Calculated properties

1. Hf3Si3N8 [R3]: PBEsol hole effective mass m_h* harmonically averaged over directions 1.545 m0
2. ScMgNO [Pbcm, no. 57], 1.5 GPa: LAK (remark: doubtful) hole effective mass m_h* harmonically averaged over directions 0.529 m0
3. Y₂ScAlO₆ (yttrium scandium aluminum oxide) [R3̄, no. 148]: PBEsol hole effective mass m_h* harmonically averaged over directions 0.974 m0, G_H 79.84 GPa, Young's modulus (Voigt–Reuss–Hill average) 204.5 GPa, elastic stiffness c11 337.6 GPa, elastic stiffness c12 139.1 GPa
4. Al₅P₂AsSb₂ [Imm2, no. 44]: mBJ hole effective mass m_h* harmonically averaged over directions 0.311 m0
5. ZnAg₂Ba₂O₂Te₂ [I4/mmm, no. 139]: r2SCAN hole effective mass m_h* harmonically averaged over directions 0.273 m0
6. Hg₂PbSeTe₂ [Cm, no. 8]: WC hole effective mass m_h* harmonically averaged over directions 0.608 m0
7. O1-NiO2 [P-3m1], -3% uniaxial strain along [0001]: optB86b-vdW (remark: doubtful: it relaxed to a cell whose proportions differ from the given one's by over 8%) hole effective mass m_h* harmonically averaged over directions 3.257 m0, elastic strain energy 1.716 meV per atom, tension-positive uniaxial stress -1.432 GPa
8. ZnN₆ (zinc nitride) [C2, no. 5], biaxial ε_∥ = -1%, (001) plane: optPBE-vdW hole effective mass m_h* harmonically averaged over directions 1.896 m0
9. chalcopyrite CuAlS2 [I-42d], +4.5% shear strain between [100] and [001]: r2SCAN hole effective mass m_h* harmonically averaged over directions 0.889 m0, elastic strain energy 6.145 meV per atom, shear stress 2.387 GPa; vs measured: unstrained CuAlS2 (I-42d): hole mass 1.1 m_e (single crystal, heavy holes, topmost valence band V1, from exciton translation mass 1.0-1.3, exciton reflectivity analysis)
10. Mg2Cd4Se2S3Te [Cm]: PBEsol hole effective mass m_h* harmonically averaged over directions 0.374 m0
11. CS₂ (carbon disulfide) [R3̄c, no. 167], 1 GPa: LDA hole effective mass m_h* harmonically averaged over directions 1.471 m0
12. C₆H₆N₂O₄S [Cc, no. 9], strained +0.75% in shear between [001] and [010]: r2SCAN+D3(BJ) (remark: doubtful) hole effective mass m_h* harmonically averaged over directions 2.865 m0